Computed values

formula, case, method, remark, result
SiH adsorbed on Rh(111) with a precoverage of 7.9 CO nm⁻², A = 1.01 nm², optB88-vdW//rev-vdW-DF2, the same calculation in rev-vdW-DF2 missed its lab check on clean surfaces, formation energy (against SiH4(g) and H2(g)) -1.33 eV; change in adsorption energy from the clean surface (positive if weaker) 0.40 eV
"AlN(0001) fully covered by NH2 and NH3 in a 3:1 ratio, one per top Al site", "reaction N-H* + MoOF4 → N-MoF4(OH)*, supercell area of 1.00 nm²", optB88-vdW//r2SCAN+rVV10, not checked against measurements; other bonds change too; the polar slab has an unscreened field, "reaction energy (from the separated reactants to the adsorbed products, with the surface annealed) -1.12 eV"